{"compound": "NaRuBiSbO6", "space_group": "R3", "method": "DFT (PBEsol)", "electronic density of states near the Fermi level (within about 0.2 eV) [states/eV per atom]": 0.446, "spin polarization near EF [%]": -96.31, "largest atomic spin magnetic moment [μB]": 0.788}